Simulation summary

amorphous Ga-Zn oxide (Ga:Zn = 2:1), Ga atom (bonded to 4 O; 3.63 Å from the defect) at interstitial H (charge -1; as a hydroxyl; nearest metals Ga at 2.4 Å, Ga at 2.4 Å, Ga at 2.6 Å, Ga at 2.9 Å and Ga at 3.0 Å) | LAK on r2SCAN geometries (remark: such values missed their lab check; a learned potential made the glass; metals trap two of the electrons; includes a lasting rearrangement of the glass) | NQCC C_Q for Ga-71 14.7 MHz
cubic Y2O3 [Ia-3], F on O's site next to F on O's site, charge -1, spin 1/2, about C1 symmetry, nucleus: O with 4 Y at 2.22 to 2.29 Å, 4.06 Å from the atom with the most spin | DD-PBE0 on HSE06 geometries | ¹⁷O hyperfine coupling (A_xx + A_yy + A_zz)/3 -13.3 MHz | ¹⁷O anisotropic hfi parameter (A∥ − a)/2 -3.26 MHz | ¹⁷O quadrupole coupling constant -0.84 MHz | Voronoi spin population of the atom 0.061 electrons